RbSiH₂ (C2, #5), (100) biaxial strain, ε = -1% / r2SCAN / distance from Si to its farthest first-shell neighbor 1.542 Å / lattice strain Δd/d0 of the (100) planes 0.863 %